1. third intermediate in the aqueous cleavage of the Hf-O bond of Hf(OH)3-OHf(OH)3 (a cluster model of HfO2) by HF2⁻, 2 further explicit waters, etchant at 1 mol/L, a path on which the metal first binds the new group; at this point: with the bond whole and a new group other than water on the metal: B3LYP-D4/C-PCM Hf-O distance (bond to the leaving group) 2.224 Å